When an ordered monolayer of the thiol C4H10S (R-SH → RS* + ½ H2, R = butyl) on bare θ-TaN(0001), ending in Ta (5.38 molecules per nm², 2 per cell) is calculated with rev-vdW-DF2 (remark: this kind of calculation missed its lab check; such tilts were far too large), the average tail tilt angle from the surface normal is 25.5 °. When V_O+Cl near the SiO2-on-Si3N4 interface (0.2 Å from interface 1 on the amorphous Si3N4 side) is calculated with r²SCAN (remark: one site in one model; shallow levels aren't counted; the defect moves or rebonds away from this site), the lowest-formation-energy charge state with the Fermi level at the valence band edge of amorphous Si3N4 is 1 e and the equilibrium defect charge in the n-type limit, E_F = E_C of amorphous Si3N4 is -1 e. When one H2O molecule in amorphous TiSi2O6 network (guest stationary in the most stable position of one cell, its centre 2.32 Å from the nearest atom of the empty glass, nearest guest–host pair H–O at 1.58 Å) is calculated with r2SCAN+rVV10 (remark: a learned potential made the glass), the harmonic vibrational frequency of the guest's 7th highest mode with the glass atoms frozen is 440 cm⁻¹, the harmonic vibrational frequency of the guest's 8th highest mode with the glass atoms frozen is 310 cm⁻¹ and the harmonic vibrational frequency of the guest's 9th highest mode with the glass atoms frozen is 200 cm⁻¹. We ran optB88-vdW//rev-vdW-DF2 on CH2C(CH)CH2(a) → CH2C(C)CH2(a) + H(a) on RuAl(110)-Al/Ru (remark: the same calculation in rev-vdW-DF2 missed its lab check) and found that its E_a from the adsorbed reactant is 0.63 eV. When an O atom (bonded to 4 Zn; 2.96 Å from the defect) at an O vacancy holding two H (charge 0; as two H on metals; the missing O was bonded to 2 In and 2 Zn; nearest metals Zn at 1.9 Å, In at 2.2 Å, In at 2.5 Å, Zn at 2.7 Å and Zn at 3.6 Å) in amorphous In-Zn oxide (In:Zn = 1:5) is calculated with r²SCAN (remark: such values missed their lab check; a learned potential made the glass; the sign means little, as η is near 1), the oxygen-17 quadrupolar coupling C_Q is 1.15 MHz and the EFG asymmetry parameter η is 0.90. We ran ωB97M-V with measured sublimation enthalpies and rev-vdW-DF2's formation energy of the solid on the overall deposition reaction Ni(CH2CHCH2)2(g) + 2 SiH3CH3(g) → NiSi2(s) + 3 C2H4(g) + C2H2(g) + 4 H2(g) (remark: this method missed its lab check) and found that its enthalpy change of the reaction at 298 K is 1.38 eV. We ran r²SCAN on a Ga atom (neighbours O at 1.82, 1.83 and 1.83 Å; H at 1.64 Å; nearest metal Ga at 3.14 Å; 1.64 Å from the defect) at an O vacancy holding two H (charge +2; as one H on metal and a hydroxyl; the missing O was bonded to 1 In and 2 Ga; nearest metals Ga at 1.9 Å, In at 2.1 Å, Ga at 2.5 Å, In at 3.1 Å and Ga at 3.5 Å) in a-InGaZnO (In:Ga:Zn = 2:3:1) (remark: such values missed their lab check; a learned potential made the glass; the sign means little, as η is near 1) and found that its C_Q (e²qQ/h) of ⁷¹Ga is 6.9 MHz and its EFG asymmetry parameter η is 0.99. When the reaction Al* + F* + Al(CH3)3(g) → Al(CH3)* + AlF(CH3)2(g) at a top Al atom (originally bonded to 6 F) on (01-12) surface of α-AlF3 at its hexacoordinate site (1.92 nm² supercell) is calculated with HSE06-D3(BJ)//r2SCAN+rVV10 (remark: not checked against measurements), the energy of reaction for ligand uptake is -0.04 eV.